{"compound": "PtO2", "space_group": "P63mc", "system": "+1% biaxial strain in the (0001) plane", "method": "r²SCAN+D3(BJ)", "lattice strain perpendicular to the (0001) planes [%]": -1.210}
{"compound": "CdSnF6", "space_group": "Fm-3m", "method": "HSE06", "calculated E_g (direct) [eV]": 5.948}
{"compound": "ordered PtSi0.75Ge0.25", "space_group": "Pm, No. 6", "system": "-3% uniaxial deformation along [001], cell otherwise fixed", "method": "WC", "density of electronic states g(E) within roughly 0.2 eV on either side of the Fermi level [states/eV per atom]": 0.232}
{"compound": "ScWN3", "space_group": "Pm, No. 6", "method": "AM05", "calculated E_g (direct) [eV]": 0.434}